1. monoclinic HfO2 (P21/c), interstitial Ti, net spin 1 μB at charge +3 and 0 μB at charge +2: DD-r2SCAN + one-dimensional multiphonon theory with HSE06 coupling (remark: the spin is unsure; a lower electronic state was found; other routes probably dominate; depends on where the coupling is taken; such values missed their lab check badly, and real capture can be far faster) σn (direct multiphonon, 300 K, q = +3) 4.3e-21 cm²
2. RhSi (#198), 0.2 at% Si above stoichiometry: r2SCAN + dilute-defect thermodynamics (remark: this method missed its lab check on diffusion in compounds; a lower path may exist) apparent diffusion activation energy at 300 °C, Si antisite–vacancy complex mechanism, formation plus migration 4.33 eV, effective activation energy for divacancy-mediated diffusion at 300 °C (formation + migration) 3.42 eV
3. amorphous indium zinc oxide with an atomic In:Zn ratio of 2:1, In atom (neighbours O at 2.13, 2.16, 2.18, 2.27, 2.28 and 2.31 Å; nearest metal Zn at 3.08 Å; 5.89 Å from the defect) at an O vacancy (charge +1; the missing O was bonded to 2 In and 1 Zn; nearest metals Zn at 2.0 Å, In at 2.0 Å, In at 2.0 Å, In at 3.6 Å and Zn at 3.6 Å): LAK on r2SCAN geometries (remark: a learned potential made the glass; the structure isn't a minimum in HSE06; it may ionize in a larger cell; this form is never the stable one in HSE06) s-orbital spin population in the atom's PAW sphere 0.002 electrons, on-site p spin magnetisation within the PAW radius 0.001 electrons, on-site d spin population (PAW sphere) 0.001 electrons
4. hydrogen at the coincidence interface of copper (111) with silicon-terminated 3C-SiC(111), Γ = 1/0.72 atoms/nm², 13:9 interface supercell, twisted by 13.9°, SiC lattice strained -1.4% and -1.4%: RPBE (remark: the same calculation in r2SCAN missed its lab check; an idealized interface, with no sites tried inside the SiC; the conductor would break within itself first; includes a transfer of charge that parted faces wouldn't have) effect of solute on work of separation, per solute atom, Rice-Wang (positive = cohesion-enhancing, negative = embrittling), SiC-side fracture surface carrying the solute -1.80 eV